Simulation summary

reaction of adsorbed Rh(CH₂CHCH₂)₃ with adsorbed O to give adsorbed Rh(CH₂CHCH₂)₂ and adsorbed CH₂CH(CH₂)O on Rh(211) pre-covered with 7.9 O atoms per nm², 1.78 nm² of surface per periodic cell | RPBE//rev-vdW-DF2 (remark: the layer rearranges into a higher form than its reference, and a lower one may exist; the barrier may be far too high, as the path may not begin at the reactant's lowest pose; the surface itself rearranges; only an estimate, as no saddle converged) | activation energy E_a (reference: reactants adsorbed separately) 2.26 eV
reaction Co(iPr-amd)2* + O* → Co(CH3CH(CH2)NC(CH3)NCH(CH3)CH3)(iPr-amd)* + OH* on Co(0001), iPr-amd: N,N'-diisopropylacetamidinate | RPBE//rev-vdW-DF2 | activation energy E_a (reference: reactants adsorbed separately) 1.31 eV